Computed values

| Compound | System | Functional | Remark | Thermodynamic charge-state transition energy (+3/+1) from the valence band top of GaN [eV] |
|---|---|---|---|---|
| O vacancy with added H near the interface of SiO2 on the polar faces of GaN | 5.8 Å into amorphous SiO2 from interface 1 (Ga face, (0001), of GaN) | TASK | one site in one model; the passivant doesn't stay bonded at the defect; the defect moves or rebonds away from this site; the same calculation in HSE06 missed its lab check | 1.44 |